elementary step W(CH)* + * → W* + CH* on W(110) / optB88-vdW//rev-vdW-DF2 (remark: the same calculation in rev-vdW-DF2 missed its lab check) / E$_{TS}$ − E$_{IS}$, with the adsorbed reactant as initial state 0.09 eV
non-crystalline SiO$_{2}$ carrying 4.1 OH per nm² of surface, C atom (in a molecule with no bond to the surface; bonded to 2 H and 2 C; C-C 1.52 Å) of intact adsorbed butanal, 0.69 nm⁻² coverage / HSE06 ΔSCF on r²SCAN+rVV10 geometries (remark: its lab check passed, but had no case like this; one small patch, and a learned potential made the glass; the surface is metastable, as it has a lower form; at best metastable, as a reacted form is lower) / BE(C 1s) relative to E$_{vac}$ of the surface prior to adsorption (single-line experimental calibration) 290.47 eV